DFT results

Within r2SCAN, Cs3Na5Te8 (Cm) (remark: doubtful: it includes the strain energy of another functional's geometry) is found to have an energy of mixing ΔE_mix (reference states: NaTe and CsTe, both in space group Pbam) of 38.69 meV/atom.
Cs5Na3Te8 (#8) was studied in PET-OMat-S+D3(BJ) (machine-learned potential) (remark: doubtful: the cell and its end members may not have kept one structure), where its energy of mixing ΔE_mix (reference states: NaTe and CsTe, both in space group Pbam) equals 40.79 meV/atom.
Cs7NaTe8 (#8) was studied in r2SCAN (remark: doubtful: it includes the strain energy of another functional's geometry), where its energy of mixing ΔE_mix (reference states: NaTe and CsTe, both in space group Pbam) equals 23.05 meV/atom.